DFT results

Compound	Symmetry	Functional	Result	experiment
C₃H₂AgN₃O₃	#14	r2SCAN+rVV10	calculated direct gap E_g^dir 2.73 eV	-
Rb₂KAt₃	#164	HSE06 hybrid DFT	calculated direct gap E_g^dir 3.94 eV; calculated E_g (with SOC) 3.01 eV; calculated min. direct gap (incl. SOC) 3.01 eV	-
CsTlCo₂Cl₈	#2	HSE06 hybrid DFT	calculated direct gap E_g^dir 2.03 eV; calculated E_g (with SOC) 2.01 eV	-
hexagonal lanthanum phosphate	-	HSE06 hybrid DFT	calculated direct gap E_g^dir 7.04 eV; calculated E_g (with SOC) 7.00 eV	LaPO4 (P21/c): band gap = 8.7 eV